DFT results

r2SCAN-D4//ωB97X-D3(BJ) run on the gas-phase oxidative addition MoCp2 + SiH2Cl2 → Mo(SiH2Cl)Cp2Cl (remark: the same calculation in ωB97M-V missed its lab check on activation energies) finished: transition-state enthalpy relative to the separated reactants at 298 K for the triplet pathway = -17.1 kJ mol⁻¹